Sn4Zr5 (10-11) surface [P63/mcm, no. 193] | r2SCAN | work function: 3.91 eV
Th2CN [P4/mmm], (110) surface | r2SCAN | work function: 1.76 eV
Ag2CuSbSe4 (001) surface [I-42m, no. 121] | r²SCAN+rVV10 | work function: 4.95 eV
BaAg2Au3 [Cmcm], (100) surface | r2SCAN | work function: 2.83 eV
Ge2IrNi (001) surface [P21/m, no. 11], no spin | r2SCAN | work function: 4.63 eV
IrNi2 (110) surface [Cmcm, no. 63] | r²SCAN+rVV10 | work function: 4.81 eV
Fe3Mn2 (311) surface [C2/c, no. 15] | r2SCAN | work function: 4.08 eV
HgGeTe [P3m1], (11-20) surface | r²SCAN+rVV10 | work function: 4.54 eV